Simulation summary

OH-terminated m-ZrO2(001) (7.5 bridging OH nm⁻²), Cl atom (in AlCl2; bonded to Al) of the adsorbed product of the step O-H* + AlCl3 → O-AlCl2* + HCl, coverage 0.93 per nm² by r2SCAN on r2SCAN+rVV10 geometries (remark: the product may have lower forms) => Bader charge of Cl (ground state) -0.82 e, Bader charge of Cl (with the core hole, counting its charge) 0.03 e, adsorbate's gain of Bader electrons with the core hole (which overstates the charge transfer) 0.14
clean (111) face of In2O3 in the bixbyite structure, etch step *OH + *OH → *O + H2O(g) (H2O forming from OH and a neighbouring OH; once the site has reacted with 2 HBr), 1.78 nm² cell by RPBE//r2SCAN+rVV10 (remark: not checked against measurements; the initial surface may have a lower form) => reaction energy (to the separated products) 1.89 eV
B4 ZnO, Cu on the Zn site paired with Li on the Zn site, charge -1, spin 1/2, about Cs symmetry, nucleus: Cu with 4 O at 1.86 to 2.02 Å, part of the defect and with the most spin by HSE06 (remark: transition-metal guests' couplings missed their lab check; the orbital term is left out, and may be large) => axial ⁶³Cu hyperfine coupling b (A∥ = a + 2b) 298 MHz
amorphous 3:1:1 indium-gallium-zinc oxide, O atom (bonded to 3 In and 1 Ga; 2.77 Å from the defect) at an O vacancy with one H 3.6 Å away (charge -1; as H on metal; the missing O was bonded to 2 In and 1 Zn; the metals nearest to the vacant site are In at 1.6 Å, In at 2.1 Å, In at 2.2 Å, Zn at 2.6 Å and Zn at 3.1 Å) by r2SCAN (remark: not checked against measurements; a learned potential made the glass; it may ionize in a larger cell; metals trap two of the electrons, and in HSE06 such forms are almost never as stable as charge +1; without the cell's charged background, about 0.2 eV higher per unit of positive charge; with the core hole its sign may differ) => initial-state O 1s binding-energy shift (relative to its element's mean in the defect-free film) -0.16 eV, initial-state O 1s binding-energy shift (relative to the same atom without the defect) -0.01 eV
amorphous ternary oxide containing gallium and zinc in a mole ratio of 1 to 5, Zn atom (with a share of the trapped electrons; neighbours O at 1.95, 1.99 and 1.99 Å; nearest metal Zn at 2.38 Å; 2.07 Å from the defect) at an O vacancy (charge 0; the missing O was bonded to 5 Zn; nearest metals Zn at 1.9 Å, Zn at 2.0 Å, Zn at 2.1 Å, Zn at 2.4 Å and Zn at 2.6 Å) by r2SCAN (remark: such values missed their lab check; a learned potential made the glass) => quadrupole coupling C_Q of ⁶⁷Zn -14.6 MHz, field-gradient asymmetry η 0.75
amorphous ternary oxide containing gallium and zinc in a mole ratio of 5 to 1, Ga atom (bonded to 5 O; 3.03 Å from the defect) at interstitial H (charge -1; as H on metal; nearest metals Ga at 1.5 Å, Zn at 2.0 Å, Ga at 3.0 Å, Ga at 3.3 Å and Ga at 3.3 Å) by LAK on r2SCAN geometries (remark: such values missed their lab check; a learned potential made the glass; usually not the lowest form at this charge; includes a lasting rearrangement of the glass) => quadrupole coupling C_Q of ⁷¹Ga 7.4 MHz
breakdown of CF3C(O)2CC(CF3)O already adsorbed on rhodium (100) into CC(CF3)O* and CF3C(O)O* by r2SCAN+rVV10//rev-vdW-DF2 (remark: not checked against measurements) => reaction energy (each species adsorbed separately) -0.51 eV
Si(110) with a monolayer of H (one on each outermost Si atom), etch step (*Si)(*SiH)2Si(OH) + H2O(g) + NH3(g) → (*SiH)2Si(OH)2 + *SiH + NH3(g) (H2O breaking the Si-Si back bond, with NH3 as the proton's relay), 1.25 nm² cell by r2SCAN+rVV10 (remark: not checked against measurements) => co-adsorption energy of both molecules before reaction (negative if bound) -0.94 eV, reaction energy (from the separated reactants to the separated products) -0.53 eV, reaction energy (from the separated reactants to the adsorbed products, before desorption) -0.70 eV, desorption energy of the gaseous product 0.17 eV